Calculated properties

the aqueous half-reaction [Cu(CH2N5)(H2O)5]⁺ + e⁻ ⇌ [Cu(CH2N5)(H2O)] + 4 H2O (ligand, in any protonation state: 5-aminotetrazolate) was studied in LC-ωPBE-D3(BJ)/SMD//B3LYP-D4 with no outer waters and a literature proton hydration energy (remark: the same calculation in ωB97M-V/SMD missed its lab check; the method's mean absolute error on like measurements is 0.44 V), where its standard electrode potential vs SHE equals 0.93 V. the aqueous half-reaction [RuF(H2O)5]³⁺ + e⁻ ⇌ [RuF(H2O)5]²⁺ was studied in LC-ωPBE-D3(BJ)/SMD//B3LYP-D4 with no outer waters and a literature proton hydration energy (remark: the same calculation in ωB97M-V/SMD missed its lab check; the method's mean absolute error on like measurements is 0.44 V), where its standard electrode potential vs SHE equals 2.42 V. Within ωB97M-V/SMD//B3LYP-D4 with 12 explicit outer waters, the aqueous half-reaction [Fe(OH)3(H2O)3] + e⁻ ⇌ [Fe(OH)3(H2O)]⁻ + 2 H2O (remark: the method's mean absolute error on like measurements is 0.19 V) is found to have a standard electrode potential vs SHE of -0.12 V. the aqueous half-reaction [Fe(OH)4]⁻ + H⁺ + e⁻ ⇌ [Fe(OH)3(H2O)]⁻ was studied in LC-ωPBE-D3(BJ)/SMD//B3LYP-D4 with no outer waters (remark: the same calculation in ωB97M-V/SMD missed its lab check; the method's mean absolute error on like measurements is 0.44 V), where its standard electrode potential vs SHE equals 0.18 V. Within PBE0-D3(BJ)/SMD//B3LYP-D4 with 12 explicit outer waters, the aqueous half-reaction [RuF5(H2O)]⁻ + e⁻ ⇌ [RuF5(H2O)]²⁻ (remark: the method's mean absolute error on like measurements is 0.19 V) is found to have a standard electrode potential vs SHE of 0.48 V. Within ωB97M-V/C-PCM//B3LYP-D4 with no outer waters and a literature proton hydration energy, the aqueous half-reaction [Co(HO2)(H2O2)(O2)(H2O)3] + e⁻ ⇌ [Co(HO2)3(H2O)3]⁻ (ligand, in any protonation state: peroxide) (remark: the same calculation in ωB97M-V/SMD missed its lab check; a ligand is largely a radical, so the oxidation state is only formal) is found to have a standard electrode potential vs SHE of 0.18 V. Within PBE0-D3(BJ)/SMD//B3LYP-D4 with 12 explicit outer waters, the aqueous half-reaction [RuOF3(OH)(H2O)] + 2 e⁻ ⇌ [RuF3(OH)3]²⁻ (remark: the method's mean absolute error on like measurements is 0.19 V; a closed shell was kept, though an open one is lower) is found to have a standard electrode potential vs SHE of 1.53 V. the aqueous half-reaction [Cu(NH3)4(H2O)]²⁺ + e⁻ ⇌ [Cu(NH3)4]⁺ + H2O was studied in r²SCAN-D4/SMD//B3LYP-D4 with 12 explicit outer waters (remark: the method's mean absolute error on like measurements is 0.30 V), where its standard electrode potential vs SHE equals -0.30 V. Within r²SCAN-D4/SMD//B3LYP-D4 with no outer waters and a literature proton hydration energy, the aqueous half-reaction [RuF(OH)4(H2O)]⁻ + e⁻ ⇌ [RuF(OH)4(H2O)]²⁻ (remark: the same calculation in ωB97M-V/SMD missed its lab check; the method's mean absolute error on like measurements is 0.26 V) is found to have a standard electrode potential vs SHE of -1.07 V. the aqueous half-reaction [MoCl4(H2O)2] + e⁻ ⇌ [MoCl4(H2O)2]⁻ was studied in PBE0-D3(BJ)/SMD//B3LYP-D4 with no outer waters and a literature proton hydration energy (remark: the same calculation in ωB97M-V/SMD missed its lab check; the method's mean absolute error on like measurements is 0.38 V), where its standard electrode potential vs SHE equals 0.64 V. Within PBE0-D3(BJ)/SMD//B3LYP-D4 with 12 explicit outer waters, the aqueous half-reaction [Ti(H2O)7]⁴⁺ + e⁻ ⇌ [Ti(H2O)6]³⁺ + H2O (remark: the method's mean absolute error on like measurements is 0.19 V) is found to have a standard electrode potential vs SHE of 1.33 V. Within LC-ωPBE-D3(BJ)/SMD//B3LYP-D4 with no outer waters and a literature proton hydration energy, the redox pair [Fe(C3H2O4)(H2O)4]⁺/[Fe(C3H2O4)(H2O)4]⁰ (aqueous, n = 1) (ligand, in any protonation state: malonate) (remark: the same calculation in ωB97M-V/SMD missed its lab check; the method's mean absolute error on like measurements is 0.44 V) is found to have a standard electrode potential vs SHE of 1.04 V. the aqueous half-reaction [Ce(OH)(H2O)7]³⁺ + e⁻ ⇌ [Ce(OH)(H2O)7]²⁺ was studied in ωB97M-V/SMD//B3LYP-D4 with no outer waters and a literature proton hydration energy (remark: this method missed its lab check; the method's mean absolute error on like measurements is 0.49 V), where its standard electrode potential vs SHE equals 1.82 V. Within PBE0-D3(BJ)/SMD//B3LYP-D4 with 12 explicit outer waters, the aqueous half-reaction [MoOF(OH)4]²⁻ + H⁺ + e⁻ ⇌ [MoF(OH)5]²⁻ (remark: the method's mean absolute error on like measurements is 0.19 V) is found to have a standard electrode potential vs SHE of -0.33 V. the aqueous half-reaction [Fe(OH)(H2O)5]²⁺ + e⁻ ⇌ [Fe(OH)(H2O)5]⁺ was studied in LC-ωPBE-D3(BJ)/SMD//B3LYP-D4 with no outer waters and a literature proton hydration energy (remark: the same calculation in ωB97M-V/SMD missed its lab check; the method's mean absolute error on like measurements is 0.44 V), where its standard electrode potential vs SHE equals 1.01 V. Within ωB97M-V/C-PCM//B3LYP-D4 with no outer waters and a literature proton hydration energy, the aqueous half-reaction [Co(NH3)4(H2O)2]³⁺ + e⁻ ⇌ [Co(NH3)4(H2O)2]²⁺ (remark: the same calculation in ωB97M-V/SMD missed its lab check) is found to have a standard electrode potential vs SHE of 1.70 V. Within PBE0-D3(BJ)/SMD//B3LYP-D4 with no outer waters and a literature proton hydration energy, the aqueous half-reaction [Mn(NH3)(H2O)5]³⁺ + H2O + e⁻ ⇌ [Mn(NH3)(H2O)6]²⁺ (remark: the same calculation in ωB97M-V/SMD missed its lab check; the method's mean absolute error on like measurements is 0.38 V) is found to have a standard electrode potential vs SHE of 1.70 V. Within ωB97M-V/SMD//B3LYP-D4 with no outer waters and a literature proton hydration energy, the aqueous half-reaction [CoCl2(H2O)4]⁺ + e⁻ ⇌ [CoCl2(H2O)4] (remark: this method missed its lab check; the method's mean absolute error on like measurements is 0.49 V; a closed shell was kept, though an open one is lower) is found to have a standard electrode potential vs SHE of 2.28 V. the 2-electron reduction of aqueous [Sb(OH)6]⁻ to [Sb(OH)4]⁻ with uptake of 2 H⁺ and loss of 2 H2O was studied in LC-ωPBE-D3(BJ)/SMD//B3LYP-D4 with no outer waters (remark: the same calculation in ωB97M-V/SMD missed its lab check; the method's mean absolute error on like measurements is 0.44 V), where its standard electrode potential vs SHE equals 0.27 V. Within PBE0-D3(BJ)/SMD//B3LYP-D4 with 12 explicit outer waters, the aqueous half-reaction [Fe(C2H5NO2)(OH)(H2O)4]²⁺ + e⁻ ⇌ [Fe(C2H4NO2)(H2O)4]⁺ + H2O (ligand, in any protonation state: glycinate) (remark: the method's mean absolute error on like measurements is 0.19 V) is found to have a standard electrode potential vs SHE of 0.66 V. the aqueous half-reaction [Ru(NH3)4(H2O)2]³⁺ + e⁻ ⇌ [Ru(NH3)4(H2O)2]²⁺ was studied in ωB97M-V/C-PCM//B3LYP-D4 with no outer waters and a literature proton hydration energy (remark: the same calculation in ωB97M-V/SMD missed its lab check), where its standard electrode potential vs SHE equals 0.91 V. Within PBE0-D3(BJ)/SMD//B3LYP-D4 with 12 explicit outer waters, the aqueous half-reaction [CuO(H2O)4]⁺ + e⁻ ⇌ [Cu(OH)2(H2O)3] (remark: the method's mean absolute error on like measurements is 0.19 V) is found to have a standard electrode potential vs SHE of 1.99 V. the aqueous half-reaction [MoOF(OH)3]⁻ + H2O + e⁻ ⇌ [MoF(OH)5]²⁻ was studied in LC-ωPBE-D3(BJ)/SMD//B3LYP-D4 with no outer waters and a literature proton hydration energy (remark: the same calculation in ωB97M-V/SMD missed its lab check; the method's mean absolute error on like measurements is 0.44 V), where its standard electrode potential vs SHE equals -1.44 V. Within LC-ωPBE-D3(BJ)/SMD//B3LYP-D4 with no outer waters, the aqueous half-reaction [MoO2Cl2(H2O)2] + H⁺ + e⁻ ⇌ [MoOCl2(OH)(H2O)2] (remark: the same calculation in ωB97M-V/SMD missed its lab check; the method's mean absolute error on like measurements is 0.44 V) is found to have a standard electrode potential vs SHE of 0.61 V.